Calculated properties

CdZnO2 (space group P4/mmm)
functional: r2SCAN+rVV10
crystal density: 7.297 g/cm^3
mean nearest-neighbour (NN) spacing: 2.103 angstrom
a: 3.942 angstrom
c-axis lattice parameter: 3.073 angstrom
average Zn-site bond length (4 nearest neighbors): 1.971 angstrom

Pb2SSe (space group P-3m1)
functional: PBEsol
crystal density: 6.570 g/cm^3
mean nearest-neighbour (NN) spacing: 2.910 angstrom
a: 5.040 angstrom
c-axis lattice parameter: 12.07 angstrom
average Pb-site bond length (4 nearest neighbors): 2.921 angstrom

Ag2Pb (space group Fm-3m)
functional: r²SCAN
crystal density: 9.557 g/cm^3
mean nearest-neighbour (NN) spacing: 2.879 angstrom
a: 6.649 angstrom
average Ag-site bond length (4 nearest neighbors): 2.879 angstrom

TaSbSe5 (space group I4mm), under 20 GPa
functional: PBEsol
crystal density: 7.167 g/cm^3
mean nearest-neighbour (NN) spacing: 2.391 angstrom
average Se-site bond length (2 nearest neighbors): 2.485 angstrom